With HISS, we obtain for an O vacancy with added F near the interface of amorphous HfO2 on amorphous InGaZnO4 (1.0 Å into the amorphous InGaZnO4 from interface 1) (remark: one site in one model; shallow levels aren't counted; includes a wider rearrangement of the stack) a stable charge state q for any E$_{F}$ in the a-InGaZnO$_{4}$ gap of 1 e. With r²SCAN, we obtain for an In atom (bonded to 4 O and 1 H; to 5 O without the defect; 2.09 Å from the defect) at interstitial H (charge -1; as H on metal; nearest metals In at 2.0 Å, In at 2.1 Å, Zn at 2.4 Å, Zn at 2.6 Å and Zn at 2.7 Å) in non-crystalline In-Zn oxide of metal composition In:Zn = 1:3 (remark: not checked against measurements; a learned potential made the glass; usually not the lowest form at this charge; without the cell's charged background, about 0.2 eV higher per unit of positive charge; with the core hole its sign may differ) an initial-state In 1s core-level binding energy shift relative to the In average in the defect-free film of 0.28 eV and an initial-state ΔBE(In 1s) vs. the same atom without the defect of -0.01 eV. With transition-state theory on ωB97M-V//r2SCAN+rVV10, we obtain for the reaction Mo(CO)6 → Mo(CO)5* + CO at a full inhibitor layer of benzenethiol (bound by PhSH + OH* → C6H5S* + H2O; 2.7 per nm²) on amorphous Al$_{2}$O$_{3}$ with 7.2×10¹⁴ OH/cm² (1.11 nm² surface unit cell, gas-phase pressure of 10 Pa) (remark: not checked against measurements; an unconfirmed saddle; one patch of a glass that a learned potential made; the slab has a lower form; with estimated vibrations) a lg(k/s⁻¹) for the reaction starting from the adsorbed state, 250 °C of -13.1. Calculations on a freestanding (111)-oriented Hf$_{0.5}$Zr$_{0.5}$O$_{2}$ thin film 5 cation layers thick, cut from the ferroelectric orthorhombic Pca2_1 phase (P$_{s}$ along c, interleaved Hf and Zr atomic layers, nothing adsorbed) with LDA on r2SCAN+rVV10 geometries (remark: not checked against measurements) yield a polymorph energy of the bulk from which the slab was cut, measured from the monoclinic (P21/c) bulk of 43.3 meV per cation and a vacuum level (VL) offset of the +P face with respect to the −P face of -1.74 eV. Calculations on the reaction Ru(C6H6)(chd)(g) + 6 Al(C2H5)3(g) → RuAl6(s) + 2 C6H6(g) + 17/2 C2H4(g) + 19/2 C2H6(g) + 1/2 H2(g) (chd: 1,3-cyclohexadiene) with CCSD(T) with measured sublimation enthalpies and rev-vdW-DF2's formation energy of the solid yield a change in enthalpy on reaction, ΔH, at 298 K of -2.97 eV. Calculations on AbA/BcB/CaC-stacked 3-layer WSe$_{2}$ (stacking written from the bottom layer up, anion sites capitalized, field-effect doping with two symmetric gates, 300 K electronic temperature, no relaxation upon doping) with rev-vdW-DF2 with spin-orbit coupling (remark: not checked against measurements) yield a carrier density in layer 1 from the bottom normalized to the total of 1×10¹³ electrons/cm² of 0.39, a carrier density in layer 2 from the bottom normalized to the total of 1×10¹³ electrons/cm² of 0.43, a carrier density in layer 3 from the bottom normalized to the total of 1×10¹³ electrons/cm² of 0.18, a carrier density in layer 1 from the bottom normalized to the total of 3×10¹³ electrons/cm² of 0.38, a carrier density in layer 2 from the bottom normalized to the total of 3×10¹³ electrons/cm² of 0.39 and a carrier density in layer 3 from the bottom normalized to the total of 3×10¹³ electrons/cm² of 0.23. With r²SCAN, we obtain for interstitial O in Al$_{2}$Ti (Cmmm, orthorhombic) (with lattice parameters ordered a < b) a relaxation volume V$_{rel}$ calculated with a supercell of 216 lattice sites of 6.8 Å3, a d$_{min}$(defect–Al) of 1.80 Å and a Bader charge of the O defect atom of -1.74 e. Calculations on an O atom (bonded to 1 In and 3 Zn; 2.80 Å from the defect) at an O vacancy holding one H (charge +1; as H on metal; the missing O was bonded to 1 In and 3 Zn; nearest metals Zn at 1.7 Å, Zn at 1.9 Å, In at 2.2 Å, Zn at 2.5 Å and Ga at 3.6 Å) in amorphous mixed oxide of indium, gallium and zinc in the atomic proportions 1:1:4 with LAK on r2SCAN geometries (remark: such values missed their lab check; a learned potential made the glass) yield a ¹⁷O C_Q of -1.18 MHz.